rev-vdW-DF2 on r²SCAN+rVV10 geometries run on TiSi2O6 (amorphous), one He atom, most stable site in a single supercell, center 2.87 Å from the nearest unperturbed host atom, shortest guest–host distance d(He–O) = 3.11 Å (remark: not checked against measurements; a learned potential made the glass; bonds of the glass change; counted from a lower form of the glass) finished: E_sol (vs. free gas, < 0 if bound) = -0.06 eV
HSE06 ΔSCF on r²SCAN+rVV10 geometries run on clean (111) surface of Cu2O, surface O atom (bonded to 3 Cu, and to Si of the adsorbate; 0.1 Å above the adsorbate-free surface's top heavy atom) beside reacted SiH2I2 (split into H2ISi (on Cu and O) and I (on Cu)), surface concentration Γ = 0.81 nm⁻² (remark: its lab check passed, but had no case like this; another termination may be more stable; the surface is metastable, as it has a lower form; includes a rearrangement of the slab; other products may be lower) finished: O 1s binding energy (referenced to the vacuum level of the adsorbate-free surface, calibrated to one measured line) = 537.14 eV, XPS chemical shift of O 1s from the substrate component = 1.47 eV
HISS run on tetragonal HfSiO4 in #141, Mn_Hf, total spin moment of 3 μB in the 0 charge state and 4 μB in the -1 charge state (remark: such barriers missed their lab check, and real ones can be far lower) finished: Marcus activation energy for hole capture by the defect in charge state -1 = 0.00 eV
GGA-PBEsol run on α-cristobalite SiO2(101) with 4.9 single silanols per nm², band of the antisymmetric Si-O stretch of O bonded to Mg and two Si (mixed with the bend of OH bonded to Si; 2 modes per cell) at the reacting site before the step Mg-O-H* + Hf(NMe2)4 → Mg-O-Hf(NMe2)3* + HNMe2 (earlier: MgCp2 binds at O-H and loses Cp as CpH, then H2O replaces the grafted group's Cp with OH, releasing CpH), 1.6 nm² cell (remark: other bonds also changed, which the equation doesn't show) finished: average interatomic distance in the bonds that stretch = 1.665 Å
r²SCAN+rVV10 run on LaAlO3 (amorphous), one He atom, at one cell's bottleneck, in a ring of 3 Al, 1 La and 4 O atoms, centred 2.04 Å from the nearest atom of the undisturbed glass, closest contact He to O 2.20 Å (remark: not checked against measurements; a learned potential made the glass; a lower site may be missing) finished: overall diffusion barrier along the optimal minimum-energy path (MEP) through the glass, referenced to the lowest-energy site = 0.88 eV
LAK on r²SCAN geometries run on ZnSe (F-43m) with Li on 1.56% of the Zn sites (3.4×10²⁰ cm⁻³), periodic array of neutral dopants, at the undoped r2SCAN lattice, no spin-orbit coupling (remark: the same calculation in HSE06 missed its lab check) finished: computed bandgap shift upon doping, measured between the host-like band edges = 0.013 eV
r²SCAN run on a-InGaO (In:Ga = 1:5), O atom (bonded to 3 Ga; 2.55 Å from the defect) at interstitial H (charge -1; as a hydroxyl; nearest metals Ga at 2.5 Å, Ga at 2.6 Å, Ga at 2.8 Å, Ga at 3.0 Å and Ga at 3.2 Å) (remark: such values missed their lab check; a learned potential made the glass; metals trap two of the electrons, and in HSE06 such forms are almost never as stable as charge +1; includes a lasting rearrangement of the glass) finished: oxygen-17 quadrupolar coupling C_Q = 5.47 MHz, ηQ = 0.58
r²SCAN+rVV10 run on one H2O molecule on free-standing graphene with a hexavacancy formed by removing one six-membered ring, dissociative adsorption, chemisorbed (remark: one such state, which may not be the lowest) finished: greatest distance by which a membrane atom is displaced = 0.27 Å, net magnetic moment = 0.00 Bohr magnetons, largest counter-aligned local moment, magnitude within its PAW sphere = 0.56 Bohr magnetons, m_max in the PAW sphere = 0.56 Bohr magnetons
RPBE//rev-vdW-DF2 run on the reaction SiI3OCH3* → CH3O* + SiI3* on Si-terminated ZrSi2(021) (axes c < a < b) (remark: the path may rise further; only an estimate, as no saddle converged; further bonds break past the saddle) finished: ETS − E(gas-phase reactant) = 0.58 eV
rev-vdW-DF2 run on Si2Cl6* → SiCl2SiCl3* + Cl* on Si-terminated CoSi2(111) with 8.1 Cl nm⁻² preadsorbed, surface cell area 1.12 nm² (remark: the saddle has no imaginary mode on a rigid slab; the surface itself rearranges; the layer rearranges into a higher form than its reference, and a lower one may exist; the saddle is mainly another motion than the bond's breaking) finished: Si-Cl bond length in the transition state (breaking bond) = 3.18 Å, q_Bader(ads) at the TS = -0.65 e, ΔE_ZPE‡ for the forward reaction = -0.02 eV
rev-vdW-DF2 run on bare rutile GeO2(110), ordered monolayer of the sulfonic acid C12H26O3S (R-SO3H → RSO3* + H*, R = dodecyl, H* on a surface anion), 3.74 molecules per nm², 2 per cell (remark: sensitive to the slab's thickness) finished: tail gauche bond count = 0 per cell, mean number of surface anchoring bonds = 1.5 per molecule, avg. bond length, adsorbate O to substrate Ge = 2.03 Å
RPA@PBEsol//r²SCAN+rVV10 run on 4H-SiC(000-1) terminated by one H per top-layer C atom, after adsorption of 12.2 H nm⁻², reaction 1/2 H2(g) → H(surface), 0.98 nm² surface cell (remark: r2SCAN+rVV10 missed its lab check on metals; a rebuilt layer, which a real surface needn't reach; on the hexagonally stacked one of this polytype's two terraces) finished: integral reaction energy at this coverage, averaged from zero coverage = 0.13 eV